Simulation summary

Q: What does HSE06 hybrid DFT give for a neutral hafnium antisite on the molybdenum site (Hf_Mo) in trigonal MoHfGe in #157 (simulation box of 27 atoms)?
A: The near-Fermi-level density of states (DOS, window half-width ≈ 0.4 eV) is 0.570 states/eV per atom.

Task: estimate the OFR2 result for a neutral missing indium atom (v_In) in cubic InAu3 in #221 (simulation box of 32 atoms) (remark: doubtful).
Answer: near-Fermi-level density of states (DOS, window half-width ≈ 0.4 eV) 0.320 states/eV per atom

Q: What does r2SCAN meta-GGA give for substitutional scandium on the yttrium site (Sc_Y) in tetragonal Ru5Zr4Y in #123 (site fraction 1/4)?
A: The near-Fermi-level density of states (DOS, window half-width ≈ 0.4 eV) is 0.281 states/eV per atom.

Task: estimate the SOGGA result for substitutional bismuth on the silicon site (Bi_Si) in monoclinic IrHf2Si2 in #12 (site fraction 1/12).
Answer: near-Fermi-level density of states (DOS, window half-width ≈ 0.4 eV) 0.367 states/eV per atom

Task: estimate the r2SCAN meta-GGA result for monoclinic Cu5PtPd in #8.
Answer: near-Fermi-level density of states (DOS, window half-width ≈ 0.4 eV) 0.346 states/eV per atom

Task: estimate the GGA-PBEsol result for substitutional molybdenum on the chromium site (Mo_Cr) in cubic Co7Cr in #225 (site fraction 1/4) (remark: doubtful).
Answer: near-Fermi-level density of states (DOS, window half-width ≈ 0.4 eV) 1.308 states/eV per atom, spin polarization near the Fermi level -35.01 %, total spin moment per cell 29.69 Bohr magnetons and maximum local spin moment 1.700 Bohr magnetons

Task: estimate the rVV10 result for monoclinic Hf2Se3Te in #6.
Answer: near-Fermi-level density of states (DOS, window half-width ≈ 0.4 eV) 0.147 states/eV per atom

Q: What does HSE06 hybrid DFT give for monoclinic Sc6BSe5 in #12?
A: The near-Fermi-level density of states (DOS, window half-width ≈ 0.4 eV) is 0.365 states/eV per atom.